{"compound": "La3SnO", "space_group": "Pm-3m", "system": "+1.6% biaxial strain in the (001) plane", "method": "AM05", "density of states within about 0.2 eV of the Fermi level [states/eV per atom]": 0.997, "energy relative to the unstrained cell [meV/atom]": 5.677, "mean in-plane stress, positive in tension [GPa]": 2.245}